First-principles data

Calculations on MgCdTeSe (space group R3m) (element: Cd) with r2SCAN, with a core hole yield a mean Cd 3d5/2 binding energy with a core hole of 404.69 eV and a range of the Cd 3d5/2 binding energies over the sites of 0.00 eV.